Computed values

- Li2YScTe4 (space group P2/m): r2SCAN+rVV10 energy above the convex hull 16 meV atom⁻¹, cohesive energy Ec 4.17 eV atom⁻¹, ρ_calc 5.04 g/cm³, SOC-corrected formation energy -1.439 eV atom⁻¹
- C7H7N5S (space group C2/c): r2SCAN+rVV10 first-neighbor distance r(H–N) 1.02 Å, first-neighbor distance r(C–H) 1.08 Å, first-neighbor distance r(C–N) 1.32 Å, nearest-neighbour spacing d(C–C) 1.38 Å, first-neighbor distance r(C–S) 1.67 Å
- Sn8Bi (space group I4/mmm): r2SCAN hyperbolic window width 0.00 eV, mean imaginary dielectric constant ε₂ due to interband transitions at wavelengths of 800 to 2500 nm 43
- La5Os2O12 (space group C2/m): r2SCAN E_f -2.88 eV atom⁻¹